Simulation summary

amorphous Sn0.51Zn0.25Si0.24O1.75 by r²SCAN with HSE06's shift (remark: a learned potential made the glass) -> n(633 nm) 1.896
amorphous Si0.54B0.46OxNy (N/(N+O) = 0.39) by r²SCAN with HSE06's shift (remark: a learned potential made the glass) -> theoretical Tauc optical gap 5.13 eV, n(633 nm) 1.656
amorphous Si0.57B0.3Ca0.13OxNy (N/(N+O) = 0.52) by r²SCAN with HSE06's shift (remark: a learned potential made the glass) -> theoretical Tauc optical gap 4.87 eV, n(633 nm) 1.773
amorphous C0.37Si0.27N0.23H0.13 (ρ = 2.996 g/cm³) by DFT (r2SCAN) (remark: a learned potential made the glass) -> static k value 8.59
amorphous Si0.67La0.27Zn0.06O1.805 by DFT (r2SCAN) (remark: a learned potential made the glass) -> static k value 9.03
amorphous Zn54In39Sn7 oxide by DFT (r2SCAN) (remark: a learned potential made the glass) -> static k value 14.6
amorphous As31Ge35Te34 by r²SCAN with HSE06's shift (remark: a learned potential made the glass; this method failed a lab check: Tauc gap, between like materials) -> theoretical Tauc optical gap 0.297 eV
amorphous As29Ge16Si13Te42 by r²SCAN with HSE06's shift (remark: a learned potential made the glass) -> n(1550 nm) 3.811
amorphous Ge40Se60 by DFT (r2SCAN) (remark: a learned potential made the glass) -> static k value 13.0
amorphous Hf0.53Si0.27Al0.2O1.9 by r²SCAN with HSE06's shift (remark: a learned potential made the glass) -> theoretical Tauc optical gap 5.81 eV, n(633 nm) 1.852
amorphous Ge29Sb22Te49 by r²SCAN with HSE06's shift (remark: a learned potential made the glass; this method failed a lab check: Tauc gap, between like materials) -> theoretical Tauc optical gap 0.454 eV
amorphous Y0.52Ti0.48O1.74 by DFT (r2SCAN) (remark: a learned potential made the glass) -> static k value 21.8
amorphous Zr0.7Si0.2Ti0.1O2 by DFT (r2SCAN) (remark: a learned potential made the glass) -> static k value 18.8
amorphous W22Y25Zr53 by DFT (r2SCAN) (remark: a learned potential made the glass) -> mass density ρm 7.730 g/cm3, ⟨CN⟩ 12.2, mean bond distance 3.215 angstrom, formation energy 0.254 eV atom⁻¹
amorphous In0.46Ge0.22Sn0.19Zn0.13O1.64 by r²SCAN with HSE06's shift (remark: a learned potential made the glass) -> n(633 nm) 2.039
amorphous As6Ge30Te64 by r²SCAN with HSE06's shift (remark: a learned potential made the glass; this method failed a lab check: Tauc gap, between like materials) -> theoretical Tauc optical gap 0.630 eV